First-principles data

At the r2SCAN level, Cu2SnTe3 in Imm2 shows a work of adhesion to sapphire(0001) by r2SCAN of 0.16 J/m². At the r2SCAN level, Cu2GeTe3 (copper germanium telluride) in Imm2, orthorhombic shows a work of adhesion to sapphire(0001) by r2SCAN of 0.30 J/m² and a wetting ratio with sapphire(0001) by r2SCAN of 0.45. According to r2SCAN, MoGe in P213, cubic has a work of adhesion to sapphire(0001) by r2SCAN of 0.69 J/m², an energy of the interface with sapphire(0001) by r2SCAN of 2.95 J/m² and a wetting ratio with sapphire(0001) by r2SCAN of 0.20. At the r2SCAN level, Cu2TeCl in P4mm, tetragonal shows a work of adhesion to sapphire(0001) by r2SCAN of 0.22 J/m². According to r2SCAN, Cu3SiTe4 in I-42m, tetragonal has a work of adhesion to sapphire(0001) by r2SCAN of 0.55 J/m² and a wetting ratio with sapphire(0001) by r2SCAN of 0.57. At the r2SCAN level, Pd3Pt4Al in I4/mmm, tetragonal shows a work of adhesion to sapphire(0001) by r2SCAN of 1.03 J/m² and a wetting ratio with sapphire(0001) by r2SCAN of 0.28. According to r2SCAN, ZrTiC in C2/m has a work of adhesion to sapphire(0001) by r2SCAN of 1.80 J/m², an energy of the interface with sapphire(0001) by r2SCAN of 2.00 J/m² and a wetting ratio with sapphire(0001) by r2SCAN of 0.47. According to r2SCAN, L12 titanium trialuminide has a work of adhesion to sapphire(0001) by r2SCAN of 0.70 J/m², an energy of the interface with sapphire(0001) by r2SCAN of 2.27 J/m² and a wetting ratio with sapphire(0001) by r2SCAN of 0.32. At the r2SCAN level, Zr6C5 in C2/m, monoclinic shows a work of adhesion to sapphire(0001) by r2SCAN of 1.85 J/m², an energy of the interface with sapphire(0001) by r2SCAN of 2.56 J/m² and a wetting ratio with sapphire(0001) by r2SCAN of 0.37. According to r2SCAN, Y5Ge3 in P63/mcm, hexagonal has a work of adhesion to sapphire(0001) by r2SCAN of 2.39 J/m². At the r2SCAN level, Li in Im-3m (partner: sapphire(0001), face: (1 1 0)) shows a work of adhesion to sapphire(0001) by r2SCAN of 1.89 J/m², a wetting ratio with sapphire(0001) by r2SCAN of 1.88 and an energy of the interface with sapphire(0001) by r2SCAN of 0.49 J/m². According to r2SCAN, Rh5Ir3 in P4/mmm, tetragonal has a work of adhesion to sapphire(0001) by r2SCAN of 0.95 J/m². According to r2SCAN, Li3Tl in Fm-3m has a work of adhesion to sapphire(0001) by r2SCAN of 2.20 J/m² and a wetting ratio with sapphire(0001) by r2SCAN of 1.79.